{"formula": "Gd3ZrO", "sg": "Pm-3m", "xc": "DFT (r2SCAN)", "largest spin moment within a sphere [μB]": 7.06}